{"formula": "Ni9Ga2As", "sg": "P4/mmm", "xc": "DFT-r2SCAN", "maximum spin moment within an atomic sphere [μ_B]": 0.37}
{"formula": "NaLi2NpBr8", "sg": "P-1", "xc": "r2SCAN+U", "maximum spin moment within an atomic sphere [μ_B]": 2.59}
{"formula": "Sr5Mn2N6", "sg": "C2/c", "xc": "DFT-r2SCAN", "maximum spin moment within an atomic sphere [μ_B]": 1.83, "relative energy of the lowest-lying non-altermagnetic spin structure (lowest altermagnet taken as zero) [meV per magnetic atom]": -13}
{"formula": "Y2MnNi4Ge3", "sg": "P-4m2", "xc": "DFT-r2SCAN", "maximum spin moment within an atomic sphere [μ_B]": 3.58}
{"formula": "Tl5CrBr8", "sg": "Cmmm", "xc": "r2SCAN+U+rVV10", "maximum spin moment within an atomic sphere [μ_B]": 2.90}
{"formula": "Zr3CoC", "sg": "Cmcm", "xc": "DFT-r2SCAN", "maximum spin moment within an atomic sphere [μ_B]": 1.10}
{"formula": "Sc3Fe2RhGe3", "sg": "Amm2", "xc": "DFT-r2SCAN", "maximum spin moment within an atomic sphere [μ_B]": 2.48, "relative energy of the lowest-lying non-altermagnetic spin structure (lowest altermagnet taken as zero) [meV per magnetic atom]": -3.9}
{"formula": "CoCrO4", "sg": "Pnma", "xc": "r2SCAN+U", "maximum spin moment within an atomic sphere [μ_B]": 2.54, "average spin splitting in the highest 1 eV of occupied states [eV]": 0.025, "mean spin-splitting energy over the first 1 eV of the unoccupied bands [eV]": 0.009, "relative energy of the lowest-lying non-altermagnetic spin structure (lowest altermagnet taken as zero) [meV per magnetic atom]": 1.0}
{"formula": "YCr2Si2C", "sg": "P4/mmm", "xc": "DFT-r2SCAN", "maximum spin moment within an atomic sphere [μ_B]": 1.35, "relative energy of the lowest-lying non-altermagnetic spin structure (lowest altermagnet taken as zero) [meV per magnetic atom]": -186}
{"formula": "InCmS3", "sg": "Pmc21", "xc": "DFT-r2SCAN", "maximum spin moment within an atomic sphere [μ_B]": 6.72, "relative energy of the lowest-lying non-altermagnetic spin structure (lowest altermagnet taken as zero) [meV per magnetic atom]": -0.4}
{"formula": "LiTlMn2Br6", "sg": "C2/c", "xc": "r2SCAN+U+rVV10", "maximum spin moment within an atomic sphere [μ_B]": 4.41, "average spin splitting in the highest 1 eV of occupied states [eV]": 0.035, "mean spin-splitting energy over the first 1 eV of the unoccupied bands [eV]": 0.024, "relative energy of the lowest-lying non-altermagnetic spin structure (lowest altermagnet taken as zero) [meV per magnetic atom]": -0.1}
{"formula": "LaCrIrO6", "sg": "P-31c", "xc": "r2SCAN+U", "maximum spin moment within an atomic sphere [μ_B]": 2.22}
{"formula": "LiIrF6", "sg": "R-3", "xc": "DFT-r2SCAN", "maximum spin moment within an atomic sphere [μ_B]": 0.90}
{"formula": "Ag2V2O7", "sg": "C2/m", "xc": "DFT-r2SCAN", "maximum spin moment within an atomic sphere [μ_B]": 0.31}
{"formula": "Cu2PdF6", "sg": "C2/c", "xc": "r2SCAN+U", "maximum spin moment within an atomic sphere [μ_B]": 0.77, "relative energy of the lowest-lying non-altermagnetic spin structure (lowest altermagnet taken as zero) [meV per magnetic atom]": -3.9}
{"formula": "La2In", "sg": "P-6m2", "xc": "DFT-r2SCAN", "maximum spin moment within an atomic sphere [μ_B]": 0.34}
{"formula": "TiMnSi4", "sg": "P2", "xc": "DFT-r2SCAN", "maximum spin moment within an atomic sphere [μ_B]": 2.30}
{"formula": "SrEuBi4", "sg": "Amm2", "xc": "r2SCAN+rVV10", "maximum spin moment within an atomic sphere [μ_B]": 6.86}
{"formula": "Gd2Ge2O7", "sg": "P4_12_12", "xc": "DFT-r2SCAN", "maximum spin moment within an atomic sphere [μ_B]": 6.85, "average spin splitting in the highest 1 eV of occupied states [eV]": 0.010, "mean spin-splitting energy over the first 1 eV of the unoccupied bands [eV]": 0.003, "relative energy of the lowest-lying non-altermagnetic spin structure (lowest altermagnet taken as zero) [meV per magnetic atom]": 0.3}
{"formula": "CrMnGaN", "sg": "P-3m1", "xc": "DFT-r2SCAN", "maximum spin moment within an atomic sphere [μ_B]": 2.92}
{"formula": "AuTiF6", "sg": "P-1", "xc": "r2SCAN+U+rVV10", "maximum spin moment within an atomic sphere [μ_B]": 0.61}
{"formula": "BaCuCmO2(BO3)", "sg": "P4bm", "xc": "r2SCAN+U", "maximum spin moment within an atomic sphere [μ_B]": 6.52, "average spin splitting in the highest 1 eV of occupied states [eV]": 0.011, "mean spin-splitting energy over the first 1 eV of the unoccupied bands [eV]": 0.009, "relative energy of the lowest-lying non-altermagnetic spin structure (lowest altermagnet taken as zero) [meV per magnetic atom]": 0.0}
{"formula": "KVOF3", "sg": "Pnma", "xc": "r2SCAN+U", "maximum spin moment within an atomic sphere [μ_B]": 0.73, "average spin splitting in the highest 1 eV of occupied states [eV]": 0.000, "mean spin-splitting energy over the first 1 eV of the unoccupied bands [eV]": 0.001, "relative energy of the lowest-lying non-altermagnetic spin structure (lowest altermagnet taken as zero) [meV per magnetic atom]": 0.0}
{"formula": "Bi2NiZrO6", "sg": "P2_1/c", "xc": "r2SCAN+U", "maximum spin moment within an atomic sphere [μ_B]": 1.72, "relative energy of the lowest-lying non-altermagnetic spin structure (lowest altermagnet taken as zero) [meV per magnetic atom]": -2.6}
{"formula": "FePS", "sg": "Pmn2_1", "xc": "DFT-r2SCAN", "maximum spin moment within an atomic sphere [μ_B]": 0.97, "relative energy of the lowest-lying non-altermagnetic spin structure (lowest altermagnet taken as zero) [meV per magnetic atom]": -3.6}
{"formula": "CeCo5P3", "sg": "Pnma", "xc": "DFT-r2SCAN", "maximum spin moment within an atomic sphere [μ_B]": 1.54, "relative energy of the lowest-lying non-altermagnetic spin structure (lowest altermagnet taken as zero) [meV per magnetic atom]": -18}
{"formula": "ScMnC2", "sg": "P6_3/mmc", "xc": "DFT-r2SCAN", "maximum spin moment within an atomic sphere [μ_B]": 2.51}
{"formula": "LaBiZnFeO6", "sg": "Pc", "xc": "r2SCAN+U", "maximum spin moment within an atomic sphere [μ_B]": 3.77, "relative energy of the lowest-lying non-altermagnetic spin structure (lowest altermagnet taken as zero) [meV per magnetic atom]": -75}
{"formula": "AlCrSe3", "sg": "P21/m", "xc": "r2SCAN+rVV10", "maximum spin moment within an atomic sphere [μ_B]": 2.92}
{"formula": "GeV(BO3)2", "sg": "R-3", "xc": "r2SCAN+U", "maximum spin moment within an atomic sphere [μ_B]": 2.32}
{"formula": "SrNi2Fe2O7", "sg": "I4/mmm", "xc": "r2SCAN+U", "maximum spin moment within an atomic sphere [μ_B]": 3.59}
{"formula": "CrF5", "sg": "P2_12_12_1", "xc": "r2SCAN+U+rVV10", "maximum spin moment within an atomic sphere [μ_B]": 0.84, "average spin splitting in the highest 1 eV of occupied states [eV]": 0.000, "mean spin-splitting energy over the first 1 eV of the unoccupied bands [eV]": 0.00, "relative energy of the lowest-lying non-altermagnetic spin structure (lowest altermagnet taken as zero) [meV per magnetic atom]": 0.7}